DFT results

| Crystal | Space group | Case | Functional | Electron affinity [eV] |
|---|---|---|---|---|
| (001) tetragonal hafnium germanate surface | I4$_{1}$/a | 10.6 Å film | DFT (r2SCAN) | 3.85 |
| (110) cubic potassium hexafluorosilicate surface | Fm$\bar{3}$m | 5.7 Å film | DFT (PBE) | 1.40 |
| monoclinic Cl2 I2 Mn1 Pb1 | P2/m | ultrathin sheet, 2 layers | DFT (r2SCAN) | 3.54 |
| GaSe | - | neutral Se vacancy in a sheet, under -0.8% of biaxial strain in its plane, 36-atom cell | revPBE+D3(BJ) | 4.41 |